Task: estimate the r2SCAN result for ZrSc4S (C2/c).
Answer: density of states within about 0.4 eV of the Fermi energy 0.960 states/eV per atom

Task: estimate the LDA result for paramontroseite VO2 (Pnma) (+2% [001] uniaxial strain).
Answer: density of states within about 0.4 eV of the Fermi energy 0.607 states/eV per atom, electron spin polarization in an energy window around EF 65.86 % and largest atomic spin magnetic moment 0.980 μB

Q: What does mTASK give for Sr2PdPtAu2Al4 (Amm2)?
A: The theoretical band gap is 0.00 eV.

Task: estimate the LDA result for ZrSn2Ge3Se12 (P1) (remark: doubtful: it includes the strain energy of another functional's geometry).
Answer: heat of formation -0.29 eV atom⁻¹

Task: estimate the r2SCAN result for PbGe3C2 (P3m1) (biaxial ε∥ = -2.25%, (11-20) plane).
Answer: mean atomic volume 17.3 A^3/atom

Q: What does WC give for Pd2CuIn (P4/mmm) (-2% biaxial strain in the (110) plane)?
A: The density of states within about 0.2 eV of the Fermi energy is 0.212 states/eV per atom and the mean magnitude of the group velocity on the Fermi surface is 6.199 10⁵ m/s.

Q: What does PBEsol give for ordered Cs0.5Rb0.5MgBi (P4mm)?
A: The stiffness matrix element C33 is 22.90 GPa, the stiffness matrix element C44 is 7.75 GPa, the Hill-averaged Poisson ratio is 0.236, the longitudinal wave speed cL in a polycrystal is 2.521 km s⁻¹, the speed of sound (shear waves, polycrystal) is 1.481 km s⁻¹ and the elastic-constant Debye temperature TD is 147.4 K.

Task: estimate the HSE06 result for NaP3O8 (C2/m) (-2% [001] uniaxial strain).
Answer: theoretical band gap 6.81 eV

Task: estimate the PBEsol result for PbMgSn2S4 (Cmmm).
Answer: wavenumber of the lowest-lying optical phonon at the Brillouin zone centre (negative if imaginary) 47.32 1/cm

Task: estimate the PET-OMat-S (machine-learned potential) result for MoHf2 (C2/m).
Answer: mean atomic volume 19.8 A^3/atom

Task: estimate the MACE-MPA-0 (machine-learned potential) result for Ga4CoIrSc2 (Amm2).
Answer: heat of formation -0.65 eV atom⁻¹

Q: What does mTASK give for ordered W0.5Mo0.5O3 (R3m) (biaxial ε∥ = -1%, (0001) plane) (remark: doubtful)?
A: The hole effective mass mh* harmonically averaged over directions is 1.611 m_e.